{"formula": "Pd2PtGe", "sg": "Fmmm", "xc": "DFT (r2SCAN)", "mean Bader charge on palladium atoms [e]": -0.11, "mean Bader charge on platinum atoms [e]": -0.46, "mean Bader charge on germanium atoms [e]": 0.68}
{"formula": "cubic MgPdTe", "sg": "F-43m, no. 216", "xc": "DFT (r2SCAN)", "mean Bader charge on magnesium atoms [e]": 1.63, "mean Bader charge on palladium atoms [e]": -0.99, "mean Bader charge on tellurium atoms [e]": -0.64}
{"formula": "Cu(IO3)2·2H2O", "sg": "P21/c", "xc": "r²SCAN+rVV10", "mean Bader charge on copper atoms [e]": 1.31, "mean Bader charge on hydrogen atoms [e]": 0.66, "mean Bader charge on iodine atoms [e]": 2.71, "mean Bader charge on oxygen atoms [e]": -1.17}
{"formula": "hexagonal LaPdP", "sg": "P-6m2, no. 187", "xc": "DFT (r2SCAN)", "mean Bader charge on lanthanum atoms [e]": 1.66, "mean Bader charge on palladium atoms [e]": -0.62, "mean Bader charge on phosphorus atoms [e]": -1.04}
{"formula": "C11H13N5O4S", "sg": "P-1", "xc": "r²SCAN+rVV10", "mean Bader charge on carbon atoms [e]": 0.58, "mean Bader charge on hydrogen atoms [e]": 0.17, "mean Bader charge on oxygen atoms [e]": -1.27, "mean Bader charge on nitrogen atoms [e]": -1.29, "mean Bader charge on sulfur atoms [e]": 3.03}
{"formula": "orthorhombic NiPd3Cu4", "sg": "Immm, no. 71", "xc": "DFT (r2SCAN)", "mean Bader charge on nickel atoms [e]": 0.13, "mean Bader charge on palladium atoms [e]": -0.24, "mean Bader charge on copper atoms [e]": 0.15}
{"formula": "cubic Mn2NbAl", "sg": "Fm-3m, no. 225", "xc": "DFT (r2SCAN)", "mean Bader charge on manganese atoms [e]": -0.35, "mean Bader charge on niobium atoms [e]": 0.35, "mean Bader charge on aluminum atoms [e]": 0.34}
{"formula": "GeS", "sg": "P42/mnm", "xc": "DFT (r2SCAN)", "mean Bader charge on germanium atoms [e]": 0.89, "mean Bader charge on sulfur atoms [e]": -0.89}
{"formula": "triclinic LiNbAs2O7", "sg": "P1, no. 1", "xc": "DFT (r2SCAN)", "mean Bader charge on lithium atoms [e]": 0.92, "mean Bader charge on niobium atoms [e]": 2.85, "mean Bader charge on arsenic atoms [e]": 2.37, "mean Bader charge on oxygen atoms [e]": -1.22}
{"formula": "hexagonal La2PtSe", "sg": "P6_3/mmc, no. 194", "xc": "r²SCAN+rVV10", "mean Bader charge on lanthanum atoms [e]": 1.59, "mean Bader charge on platinum atoms [e]": -1.83, "mean Bader charge on selenium atoms [e]": -1.36}
{"formula": "orthorhombic Au4Bi", "sg": "Imma, no. 74", "xc": "DFT (r2SCAN)", "mean Bader charge on gold atoms [e]": -0.19, "mean Bader charge on bismuth atoms [e]": 0.77}
{"formula": "cubic MnNi4In", "sg": "F-43m, no. 216", "xc": "DFT (r2SCAN)", "mean Bader charge on manganese atoms [e]": 0.77, "mean Bader charge on nickel atoms [e]": -0.32, "mean Bader charge on indium atoms [e]": 0.51}
{"formula": "monoclinic C10H12Cl2N2", "sg": "P2_1/c, no. 14", "xc": "r²SCAN+rVV10", "mean Bader charge on carbon atoms [e]": 0.05, "mean Bader charge on hydrogen atoms [e]": 0.29, "mean Bader charge on nitrogen atoms [e]": -1.20, "mean Bader charge on chlorine atoms [e]": -0.75}
{"formula": "AgPbPuSe3", "sg": "P21/m", "xc": "r²SCAN+rVV10", "mean Bader charge on silver atoms [e]": 0.18, "mean Bader charge on lead atoms [e]": 1.03, "mean Bader charge on plutonium atoms [e]": 1.70, "mean Bader charge on selenium atoms [e]": -0.97}
{"formula": "cubic Mg6MnS8", "sg": "Fm-3m, no. 225", "xc": "DFT (r2SCAN)", "mean Bader charge on magnesium atoms [e]": 1.71, "mean Bader charge on manganese atoms [e]": 1.39, "mean Bader charge on sulfur atoms [e]": -1.45}
{"formula": "cubic Zr2Ru6C", "sg": "Fm-3m, no. 225", "xc": "DFT (r2SCAN)", "mean Bader charge on zirconium atoms [e]": 1.67, "mean Bader charge on ruthenium atoms [e]": -0.41, "mean Bader charge on carbon atoms [e]": -0.91}
{"formula": "tetragonal Sc3NiPt2", "sg": "P4/mmm, no. 123", "xc": "DFT (r2SCAN)", "mean Bader charge on scandium atoms [e]": 1.62, "mean Bader charge on nickel atoms [e]": -1.42, "mean Bader charge on platinum atoms [e]": -1.71}
{"formula": "orthorhombic Fr3IO5", "sg": "Cmcm, no. 63", "xc": "DFT (r2SCAN)", "mean Bader charge on francium atoms [e]": 0.89, "mean Bader charge on iodine atoms [e]": 3.40, "mean Bader charge on oxygen atoms [e]": -1.21}
{"formula": "orthorhombic iron diboride", "sg": "Pmmn, no. 59", "xc": "DFT (r2SCAN)", "mean Bader charge on iron atoms [e]": 0.41, "mean Bader charge on boron atoms [e]": -0.21}
{"formula": "tetragonal Ru2GaAl", "sg": "P4/mmm, no. 123", "xc": "DFT (r2SCAN)", "mean Bader charge on ruthenium atoms [e]": -1.30, "mean Bader charge on gallium atoms [e]": 0.53, "mean Bader charge on aluminum atoms [e]": 2.07}
{"formula": "orthorhombic CrNiP2", "sg": "Pmc2_1, no. 26", "xc": "DFT (r2SCAN)", "mean Bader charge on chromium atoms [e]": 0.92, "mean Bader charge on nickel atoms [e]": 0.22, "mean Bader charge on phosphorus atoms [e]": -0.57}
{"formula": "tetragonal V3PdAg", "sg": "I4mm, no. 107", "xc": "DFT (r2SCAN)", "mean Bader charge on vanadium atoms [e]": 0.37, "mean Bader charge on palladium atoms [e]": -0.70, "mean Bader charge on silver atoms [e]": -0.40}
{"formula": "triclinic Ca2(SO3)(SO4)", "sg": "P-1, no. 2", "xc": "DFT (r2SCAN)", "mean Bader charge on calcium atoms [e]": 1.68, "mean Bader charge on sulfur atoms [e]": 3.35, "mean Bader charge on oxygen atoms [e]": -1.44}
{"formula": "rhombohedral Tl2BaTe2", "sg": "R-3m, no. 166", "xc": "r²SCAN+rVV10", "mean Bader charge on thallium atoms [e]": 0.37, "mean Bader charge on barium atoms [e]": 1.38, "mean Bader charge on tellurium atoms [e]": -1.07}
{"formula": "tetragonal Zr5Fe4Cu", "sg": "P4/mmm, no. 123", "xc": "DFT (r2SCAN)", "mean Bader charge on zirconium atoms [e]": 1.23, "mean Bader charge on iron atoms [e]": -1.24, "mean Bader charge on copper atoms [e]": -1.20}
{"formula": "triclinic Be2(BO3)(OH)·H2O", "sg": "P1, no. 1", "xc": "r²SCAN+rVV10", "mean Bader charge on beryllium atoms [e]": 1.76, "mean Bader charge on hydrogen atoms [e]": 0.64, "mean Bader charge on boron atoms [e]": 2.43, "mean Bader charge on oxygen atoms [e]": -1.57}
{"formula": "rhombohedral SrAgIn2", "sg": "R3m, no. 160", "xc": "DFT (r2SCAN)", "mean Bader charge on strontium atoms [e]": 1.38, "mean Bader charge on silver atoms [e]": -0.71, "mean Bader charge on indium atoms [e]": -0.34}
{"formula": "tetragonal ZrTaNb", "sg": "I4mm, no. 107", "xc": "DFT (r2SCAN)", "mean Bader charge on zirconium atoms [e]": 0.88, "mean Bader charge on tantalum atoms [e]": -0.55, "mean Bader charge on niobium atoms [e]": -0.33}
{"formula": "orthorhombic Sc4CoGe8", "sg": "Pmm2, no. 25", "xc": "DFT (r2SCAN)", "mean Bader charge on scandium atoms [e]": 1.53, "mean Bader charge on cobalt atoms [e]": -0.63, "mean Bader charge on germanium atoms [e]": -0.69}
{"formula": "monoclinic Ag5Mn2Cl12", "sg": "C2/m, no. 12", "xc": "r²SCAN+U", "mean Bader charge on silver atoms [e]": 0.77, "mean Bader charge on manganese atoms [e]": 1.47, "mean Bader charge on chlorine atoms [e]": -0.57}
{"formula": "cubic TiNiRhIn", "sg": "F-43m, no. 216", "xc": "DFT (r2SCAN)", "mean Bader charge on titanium atoms [e]": 1.45, "mean Bader charge on nickel atoms [e]": -0.50, "mean Bader charge on rhodium atoms [e]": -1.26, "mean Bader charge on indium atoms [e]": 0.31}
{"formula": "NdAuAs2", "sg": "Pnma", "xc": "DFT (r2SCAN)", "mean Bader charge on neodymium atoms [e]": 1.65, "mean Bader charge on gold atoms [e]": -0.30, "mean Bader charge on arsenic atoms [e]": -0.68}